Simulation summary

With r²SCAN+rVV10, we obtain for the reaction aniline → NHPh* + H* (by N-H scission, opening one of the surface's Si-O bonds) on non-crystalline SiO<sub>2</sub> with an areal fluorine density of 4.1 atoms nm⁻² (1.45 nm² of surface per supercell) (remark: one patch of a glass that a learned potential made; the slab has a lower form) a d<sub>TS</sub>(H–O) of the bond formed in the reaction of 1.48 Å, a d<sub>TS</sub>(N–Si) of the bond formed in the reaction of 1.84 Å, a N–H separation at the saddle point for the bond that breaks of 1.10 Å, an O–Si separation at the saddle point for the bond that breaks of 2.42 Å and a lower bound on the magnitude of the imaginary vibrational frequency at the transition state of 269 1/cm.